Computed values

Crystal; Symmetry; Case; Functional; Remark; Result; experiment
(001) monoclinic ZrO2 surface; No. 14; 5.2 Å film; LDA; -; conduction band minimum below the vacuum level 3.57 eV; ZrO2 (phase not stated): electron affinity = 2.4 eV
alpha-Fe; -; -; r2SCAN; -; bulk modulus B0 170 GPa; bulk modulus = 165 GPa
tetragonal Fe2As; P4/nmm; (100) surface, 5.5 Å film; PBE; -; work function Φ 4.50 eV; -
SnPbO2; No. 119; -; r2SCAN+rVV10; -; volume per atom 18.5 Å3/atom; -
(100) ordered W0.5Mo0.5Si2 surface; No. 12; 3.9 Å film; MACE-MPA-0 (machine-learned potential); -; surface formation energy 2.16 J m-2; -
(11-20) CuAl surface; No. 166; 6.9 Å film; LDA; -; DOS near EF (about ±0.2 eV) 0.346 states/eV per atom; -
ordered AlAs0.5Sb0.5; No. 8; -; PBE+D4; -; bulk modulus B0 62 GPa; -
Sn2Pb3Se4Te; I4mm; neutral Te-on-Pb antisite (next to 2 Se and 4 Te), 30-atom cell; PBE; doubtful: the moment doesn't fit the electron count, so bands are partly filled on this k-mesh; "total spin moment per cell 0.879 Bohr magnetons; maximum site-projected spin moment 0.417 Bohr magnetons"; -
Co; Fm-3m; (111) surface, 4.0 Å film; WC; -; net magnetic moment μ 1.66 μ_B/atom; -
C16 RhZr2; -; -; PBEsol; -; DOS near EF (about ±0.2 eV) 1.363 states/eV per atom; -
ordered Mg0.5Cd0.5SnO3; No. 146; -; LDA; -; ΔEf -2.12 eV per atom; -
PbSn3O4; -; sheet; PBEsol; doubtful; IP 4.78 eV; -
GaB3As3Sb; Pmm2; Ge substituting for B (site 2 of 3), 1 in 12; PET-MAD-S 1.6 (machine-learned potential); -; substitution energy E_sub 0.50 eV; -
ordered Sn0.375Ge0.625; No. 38; -; PET-OMat-S (machine-learned potential); -; volume per atom 28.6 Å3/atom; -
CdTeMoO6; P-421m; sheet, 2 layers; HSE06@PBE; -; calculated smallest direct gap 4.662 eV; bulk CdTeMoO6 (tetragonal, P-421m): band gap = 3.59 eV
CrF3; No. 167; neutral interstitial Cr (Cr_i), 32-atom cell; PBE; doubtful; maximum site-projected spin moment 3.041 Bohr magnetons; -
monoclinic GeP; No. 12; ultrathin sheet, 1 layer; r2SCAN+D3(BJ); doubtful; conduction-band effective mass 0.26 m_0; -
InGa3Al2Sb6; P3m1; neutral Sb vacancy (next to 1 Al and 3 Ga), 36-atom cell, from the pure elements; PBE; doubtful: it includes the strain energy of another functional's geometry; formation energy 2.07 eV; -
Al2NP; No. 160; neutral P vacancy (V_P), 28-atom cell, from the pure elements; MACE-MPA-0 (machine-learned potential); -; formation energy 1.68 eV; -
(11-20) layered alpha-AlLiO2 surface; -; 7.0 Å film; PBEsol; -; IP 5.66 eV; -
L10 PtPd; -; -; PBE; -; "DOS near EF (about ±0.2 eV) 1.803 states/eV per atom; mean Fermi velocity ⟨vF⟩ 3.383 10⁵ m/s"; -
face-centered cubic Pt; -; neutral H at an interstitial site (H_i), 27-atom cell; PBEsol; -; DOS near EF (about ±0.4 eV) 1.362 states/eV per atom; -
Ge7SeTe6; No. 146; neutral Te vacancy (V_Te) (site 2 of 2), 28-atom cell, from the pure elements; PBEsol; doubtful: a label or description may not fit the structure that was computed; formation energy 1.41 eV; -
ReW2O9; No. 65; -; PBEsol; -; DOS near EF (about ±0.4 eV) 0.132 states/eV per atom; -
antifluorite Na2S; No. 225; -; HSE06@PBE; -; calculated Eg 3.51 eV; -
RhCu; P-6m2; (11-20) surface, 6.7 Å film; LDA; doubtful: it includes the strain energy of another functional's geometry; surface formation energy 2.39 J m-2; -
Sc2SeTe2; No. 166; ultrathin sheet, 1 layer; LDA; -; IP 5.31 eV; -
(001) ordered Ge0.5Si0.5O2 surface; No. 113; 16.7 Å film; PBE+D3; doubtful: it includes the strain energy of another functional's geometry; surface formation energy 2.60 J m-2; -
CdCl2-type CdBr2; No. 166; neutral O at an interstitial site (O_i), 36-atom cell; PBE+D3(BJ); -; largest displacement of a host atom 0.787 Å; -
HfSe2; No. 164; Cl at the Se position (Cl_Se), under -0.75% of biaxial strain in the (0001) plane, 1 in 18; PBE+D3(BJ); -; "a 3.687 Å; unit cell dimension c 6.104 Å; mean distance between the dopant and its 3 nearest neighbours 2.677 Å; change in cell volume per atom 0.140 %"; -
(11-20) CuPt-ordered GaP0.5As0.5 surface; -; 7.8 Å film; PBEsol; -; IP 5.15 eV; -
(11-20) ZnGeAs2 surface; No. 160; 6.0 Å film; PBEsol; -; "mean nearest-neighbor separation 2.404 Å; vertical distance between the film's topmost and bottommost nuclei 4.653 Å; smallest interatomic separation 2.365 Å"; -